[LDA] C2H12F6N2Si (C2/c), pressurized to 3 GPa: average electron effective mass = 0.96 m_0
[LDA] Cu2CaGeS2Se2 (C2): average electron effective mass = 0.15 m_0
[PBEsol] LaHfSbO6 (P312): average electron effective mass = 0.53 m_0
[HSE06] CaSe2 (C2/c) (remark: doubtful): average electron effective mass = 0.20 m_0